Simulation summary

compound	case	method	remark	result
interstitial-type O defect near the boundary of non-crystalline Al₂O₃ on non-crystalline InGaZnO₄	0.8 Å into the amorphous InGaZnO4 from interface 1, bonded to 1 O at charge +2, bonded to 1 Al + 1 Ga + 1 Zn at charge -2, Fermi level at the VBM of amorphous InGaZnO4, against O2 molecules	r²SCAN	one site in one model; includes a wider rearrangement of the stack; the defect moves or rebonds away from this site; not converged with the cell's size; not checked against measurements	defect formation energy in charge state -1 1.33 eV; defect formation energy in charge state -2 1.58 eV
Hf(N(CH3)2) adsorbed on Si-terminated HfSi(210) (axes b < c < a)	-	r²SCAN+rVV10//rev-vdW-DF2	the same calculation in rev-vdW-DF2 missed its lab check	formation energy referenced to solid Hf and gas-phase CH₄, NH₃ and H₂ 1.63 eV
CH3N(C)CHC adsorbed on Ni(111)	-	rev-vdW-DF2	this method missed its lab check	E_form (ref. CH₄(g), NH₃(g), H₂(g)) 4.72 eV
adsorbed CH₂CHCHN(CH₂)CH₂ on Si-terminated NiSi₂(111)	-	r²SCAN+rVV10//rev-vdW-DF2	the same calculation in rev-vdW-DF2 missed its lab check	E_form (ref. CH₄(g), NH₃(g), H₂(g)) 5.46 eV
Pt(cyclo[CH2CH2CHCHCH2CHCHCH]) adsorbed on Si-terminated PtSi(011) (axes b < a < c)	-	RPBE//rev-vdW-DF2	the same calculation in rev-vdW-DF2 missed its lab check	formation energy E_f with respect to solid platinum and gaseous CH₄ and H₂ 8.75 eV
CH2C adsorbed on Al-terminated θ-CuAl2(001)	-	RPBE//rev-vdW-DF2	the same calculation in rev-vdW-DF2 missed its lab check	E_form using CH₄ gas and H₂ gas as references 2.81 eV
CHNC(CH₃)NC on the Co/Si-terminated (100) surface of CoSi	-	rev-vdW-DF2	this method missed its lab check	E_form (ref. CH₄(g), NH₃(g), H₂(g)) 5.59 eV
N on O's site in amorphous In-Ga-Zn oxide (In:Ga:Zn = 5:1:6)	at an O site originally bonded to Zn at 1.99 Å, In at 2.05 Å, Zn at 2.12 Å, In at 2.31 Å, Fermi level at the conduction band minimum, against ½N2 and ½O2	r²SCAN	a learned potential made the glass; not checked against measurements, and a related check on crystals missed; one site in one model; in a larger cell the conduction band may take its electrons	formation energy in charge state -1 4.66 eV
interstitial fluorine in amorphous gallium zinc oxide (Ga:Zn = 1:1)	site where it relaxes to a fluoride ion in the -1 charge state, F coordinated to Ga (1.89 Å) and Zn (2.07 Å), Fermi level at the CBM, relative to ½F₂	HSE06 (relaxed in HSE06)	a learned potential made the glass; not checked against measurements; one site in one model	formation energy in charge state -1 -3.45 eV
CHNH adsorbate on Ir(111)	-	RPBE//rev-vdW-DF2	the same calculation in rev-vdW-DF2 missed its lab check	E_form (ref. CH₄(g), NH₃(g), H₂(g)) 1.62 eV
Co(cyclo[CCHCHCHCH]) adsorbed on Al/Co-terminated CoAl(110)	-	RPBE//rev-vdW-DF2	the same calculation in rev-vdW-DF2 missed its lab check	formation energy E_f with respect to solid cobalt and gaseous CH₄ and H₂ 7.21 eV
interstitial N₂ in amorphous In-Zn-O (In:Zn = 2:1)	at a void-edge site hosting molecular N₂ at q = 0, one N coordinated to Zn at 2.32 Å, the other not metal-coordinated, EF = EC, N₂ gas reference	HSE06	a learned potential made the glass; not checked against measurements; without dispersion; one site in one model	formation energy in charge state 0 1.47 eV
O_ad on Mo(111)	-	RPBE//rev-vdW-DF2	the same calculation in rev-vdW-DF2 missed its lab check	E_form using H₂O gas and H₂ gas as references -0.82 eV
atomic C adsorbed on Si-terminated TaSi2(10-12)	-	optB88-vdW//rev-vdW-DF2	the same calculation in rev-vdW-DF2 missed its lab check; the surface itself rearranges	E_form using CH₄ gas and H₂ gas as references 1.81 eV
chain-C6 adsorbed on Si-terminated MnP-type RhSi(011) (axes b < a < c)	chain-C6: a chain of bare carbon atoms	RPBE//rev-vdW-DF2	the same calculation in rev-vdW-DF2 missed its lab check	E_form using CH₄ gas and H₂ gas as references 13.45 eV
interstitial Cl in a-InGaZnO₄ cooled at a rate of 3 K ps⁻¹	site where the -1 charge state is a chloride anion, Cl coordinated to one Zn at 2.56 Å and two In at 2.62 and 3.00 Å, EF at the conduction band edge, with respect to 1/2 Cl₂	HISS	a learned potential made the glass; not checked against measurements; one site in one model	formation energy in charge state -1 -1.02 eV
H_ad on Ru(101̄1)	-	rev-vdW-DF2	this method missed its lab check	formation energy referenced to gas-phase H₂ -0.67 eV
Al(N(CH3)3) adsorbed on Al-terminated RuAl(100)	-	RPBE//rev-vdW-DF2	the same calculation in rev-vdW-DF2 missed its lab check	formation energy referenced to solid Al and gas-phase CH₄, NH₃ and H₂ 3.86 eV
substitutional nitrogen impurity (N_O) in an amorphous oxide of In and Zn in the atomic ratio 1:1	oxygen position formerly bound to four indium atoms at 2.08, 2.09, 2.26 and 2.33 Å, Fermi level at the bottom of the conduction band, relative to half a molecule each of N₂ and O₂	HISS	a learned potential made the glass; not checked against measurements, and a related check on crystals missed; one site in one model; includes a lasting rearrangement of the glass	formation energy in charge state -1 4.37 eV
self-trapped holes (a peroxide at charge +2) in amorphous Ga-Zn oxide (Ga:Zn = 5:1)	on atoms within a few Å of an O site at the top of the valence band, originally bonded to Ga at 1.83 Å, Ga at 1.84 Å, Zn at 2.01 Å, Fermi level at the conduction band minimum, against the perfect film	DD-PBE0	a learned potential made the glass; not checked against measurements, and a related check on crystals missed; a single hole may be bound too weakly; one site in one model; a lower form of another sort isn't counted	formation energy in charge state +1 4.20 eV
interstitial O in amorphous In-Ga-Zn oxide (In:Ga:Zn = 1:1:2)	at a site where it rests at charge 0 as a peroxide ion, with O bonded to Ga at 1.96 Å, Zn at 2.06 Å, and O bonded to Ga at 1.88 Å, Zn at 1.93 Å, Fermi level at the conduction band minimum, against ½O2	HSE06 (relaxed in HSE06)	a learned potential made the glass; not checked against measurements, and a related check on crystals missed; one site in one model	formation energy in charge state 0 1.08 eV; formation energy in charge state -1 -0.17 eV; formation energy in charge state -2 -1.76 eV
substitutional nitrogen impurity (N_O) in an amorphous oxide of In and Zn in the atomic ratio 5:1	O site with bonds to Zn (1.87, 1.91 Å) and In (2.03 Å) before defect formation, εF at the CBM, μ = ½E(N₂) and ½E(O₂)	DD-PBE0	a learned potential made the glass; not checked against measurements, and a related check on crystals missed; a single hole may be bound too weakly; one site in one model	formation energy in charge state 0 4.54 eV
single water molecule introduced into a-Ga₂O₃ (remaining whole or reacting to form two -OH groups)	at a site beside a void where it rests at charge 0 as two hydroxyls, with O bonded to Ga at 1.88 Å, Ga at 1.95 Å, and O bonded to Ga at 1.99 Å, Ga at 2.03 Å, Fermi level at the conduction band minimum, against water vapour	HSE06	a learned potential made the glass; not checked against measurements, and a related check on crystals missed; without dispersion; one site in one model; includes a lasting rearrangement of the glass	formation energy in charge state 0 -0.65 eV
Mo(NH)(PF3)2 adsorbed on Mo/N-terminated β-Mo2N(001)	-	optB88-vdW//rev-vdW-DF2	the same calculation in rev-vdW-DF2 missed its lab check	E_form (ref. Mo(s), HF(g), PH₃(g), NH₃(g), H₂(g)) -5.65 eV